Simulation summary

formula & symmetry & functional & remark & energy of mixing from MgNi2Al and MgPd2Al in the P4/mmm structure [meV/atom] \\
\hline
Mg₂Ni₃PdAl₂ & No. 107 & WC & doubtful: it includes the strain energy of another functional's geometry & 11.10 \\